Q: What does HSE06+D3(BJ) give for Hf3S2SeTaTe5 [#6] (-1.5% (010) biaxial strain)?
A: The volume is 24.4 Å³/atom.

Task: estimate the AM05 result for GeSb2Te4 [#119].
Answer: volume 30.9 Å³/atom